Computed values

dangling bond on a Si atom bonded to three O atoms, near the interface of nitrided SiO2 on Si0.75Ge0.25(110) strained to Si, 6.1 Å into the amorphous SiO2 from interface 1, total charge 0, reaction: Si• + HF → Si-F + H
functional: r2SCAN + harmonic transition-state theory
remark: one path at one site in one model; the released atom ends up bonded, not free; only H's modes are counted; no tunnelling; not checked against measurements
KIE (kH/kD) of the reverse reaction at 125 °C: 2.2
KIE (kH/kD) of the reverse reaction at 400 °C: 1.7

regular Si-O bond near the interface of HfO2/SiO2 on the Si(110) surface, 1.0 Å into the amorphous SiO2 from interface 1, the upper (110) face of Si against SiO2, total charge 0, reaction: among the atoms of Si-O + H2, a step that breaks H-H and forms O-H and Si-H
functional: r2SCAN + harmonic transition-state theory
remark: one path at one site in one model; a more direct path may be much lower; may include a change elsewhere in the stack; only H's modes are counted, with one too many at the saddle; no tunnelling; not checked against measurements
KIE (kH/kD) of the reverse reaction at 125 °C: 1.5
KIE (kH/kD) of the reverse reaction at 400 °C: 1.2